DFT results

Sc2AlGaSiO8 (Cm, no. 8); PBEsol0 (remark: doubtful: it includes the strain energy of another functional's geometry); energy of mixing from Sc2Ga2SiO8 and Sc2Al2SiO8 in the C2/m structure 2.758 meV/atom